| Compound | Symmetry | System | Theory | Remark | Result |
|---|---|---|---|---|---|
| Ti3Zn2Ga | P4/mmm, no. 123 | (110) slab, film thickness 5.9 Å | r2SCAN | - | DOS within ~0.2 eV of E_F 1.073 states/eV per atom |
| BaMnZnF6 | P312, no. 149 | v_F[0] center, 27 atoms per supercell | CAM-B3LYP | - | calculated largest energy gap near the Fermi level 4.752 eV; calculated electronic gap between occupied and empty levels 4.752 eV; net spin magnetisation per cell 14 μB; maximum site-projected spin moment 4.628 μB |
| antifluorite Li2S | Fm-3m | (110) surface, 16.0 Å film | HSE06@PBE | - | CBM depth below vacuum 1.66 eV |
| InGaAs2 | Cmmm, no. 65 | - | HSE06 | - | average volume per atom 27.0 Å^3/atom |
| AuGaS2 | R-3m, no. 166 | - | optPBE-vdW | doubtful: it includes the strain energy of another functional's geometry | formation energy per atom -0.48 eV per atom |
| CsCO | I4/mmm, no. 139 | - | r2SCAN | - | average volume per atom 21.6 Å^3/atom |
| alpha-lead(II) oxide | - | Cr_Pb center, 1 out of 16 | r2SCAN+rVV10 | - | lattice parameter a 3.972 Å; c lattice constant 4.972 Å; average bond length at the dopant site (4 nearest neighbors) 1.979 Å; change in cell volume per atom -1.111 % |
| Hf4Cr3C2N5 | R3m, no. 160 | - | PBEsol+DMFT | - | highest long-lived on-site d-electron moment in the paramagnetic (PM) phase 2.617 μB; maximum equal-time d-shell moment 2.994 μB |
| Sc4PtIn3 | P4/mmm | (110) surface, 4.6 Å film | BEEF-vdW | doubtful | DOS within ~0.2 eV of E_F 0.846 states/eV per atom |
| Ba3SrMg8 | P3m1, no. 156 | La_Ba center (next to 3 Ba, 12 Mg and 1 Sr), 1 out of 9 | HSE06 | - | DOS within ~0.4 eV of E_F 0.690 states/eV per atom |
| Ge3SiC | C2/m, no. 12 | N_C center, 1 out of 6 | PBEsol | - | DOS within ~0.4 eV of E_F 0.148 states/eV per atom |
| TaPt | P4/nmm, no. 129 | Ta_Pt[0] center, 32-atom supercell, Pt-rich conditions | HSE06 | doubtful: it includes the strain energy of another functional's geometry | energy of formation 4.17 eV |
| Ti2Pt2Pd | P4/mbm | Ir substituting for Pt, 1 in 12 | SCAN+rVV10 | - | DOS within ~0.4 eV of E_F 0.549 states/eV per atom |
| LaPtGa2Ge | Fmm2, no. 42 | - | r2SCAN | - | DOS within ~0.4 eV of E_F 0.320 states/eV per atom; enthalpy of mixing ΔH_mix from the I4mm end members LaPtGa3 and LaPtGe3 -55.04 meV/atom |
| La2CoAlO6 | R-3 | - | WC | - | conduction-band effective mass 1.39 m_e |
| SrCu2Se2 | P-3m1, no. 164 | v_Sr[0] center, 45 atoms per supercell | r2SCAN | - | average nearest-neighbor outward relaxation at the defect site -0.031 Å; largest displacement of a host atom 0.087 Å |
| EuMg2Si2 | Fmmm, no. 69 | - | BEEF-vdW | - | magnetic moment per atom 1.43 μB per atom |
| Al4AsSb3 | I-42m, no. 121 | As_i[0] center, 32-atom cell, chemical potentials of the pure elements | rev-vdW-DF2 | doubtful: it includes the strain energy of another functional's geometry | energy of formation 2.51 eV |
| Pb2SeTe | C2/m, no. 12 | (010) slab, film thickness 17.8 Å | HISS | - | ionization potential 5.17 eV |
| HfNb2N | P4/nmm, no. 129 | (100) slab, film thickness 6.5 Å | HSE06 | - | calculated E_g 0.00 eV |
| Ga3Al3P4As2 | Cm, no. 8 | Ga_As[0] center (site 2 of 2), 36-atom cell, chemical potentials of the pure elements | r2SCAN | - | energy of formation 3.02 eV |
| Rh3Pt | Pm-3m, no. 221 | v_Rh[0] center, 32-atom supercell, Pt-rich conditions | HSE06 | doubtful: it includes the strain energy of another functional's geometry | energy of formation 1.44 eV |
| SrIr2Si2 | I4/mmm | (100) surface, 4.1 Å film | HSE06 | - | DOS within ~0.2 eV of E_F 0.472 states/eV per atom |
| TaNb2 | - | (001) film, about 10 Å thick, with Hf for the outermost Nb | HSE06 | - | calculated E_g 0.00 eV |